Computed values

The reaction N-H* + HfCp(NMe2)3 → N-Hf(C5H5)(NMe2)2* + HNMe2 (HfCp(NMe2)3 = (cyclopentadienyl)tris(dimethylamido)hafnium) at a full inhibitor layer of benzenethiol (bound by PhSH + NH2* → C6H5S* + NH3; 3.4 per nm²) on amorphous Si3N4 with surface densities of 4.3 NH2 and 4.3 NH per nm² (10 Pa gas pressure, 1.16 nm² cell) was studied in transition-state theory on optB88-vdW//r2SCAN+rVV10 (remark: not checked against measurements; from a constrained structure, not a true saddle; its edge-sharing tetrahedra may be unusually reactive; one patch of a glass that a learned potential made; the slab has a lower form; with estimated vibrations), where its log10 of the rate constant from the adsorbed state in s⁻¹ at 250 °C equals -59.0.
Within r2SCAN, a Ga atom (bonded to 4 O; 3.85 Å from the defect) at an O vacancy holding one H (charge +1; as H on metal; the missing O was bonded to 2 Ga and 2 Zn; nearest metals Ga at 1.8 Å, Ga at 1.9 Å, Zn at 2.6 Å, Zn at 3.3 Å and Zn at 3.6 Å) in amorphous InGaZnO4 with a low mass density of 5.24 g cm⁻³ (remark: not checked against measurements; a learned potential made the glass; without the cell's charged background, about 0.2 eV higher per unit of positive charge; with the core hole its sign may differ) is found to have an initial-state Ga 1s core-level binding energy shift relative to the Ga average in the defect-free film of 0.16 eV and an initial-state gallium 1s core-electron binding energy minus that of the same atom without the defect of 0.09 eV.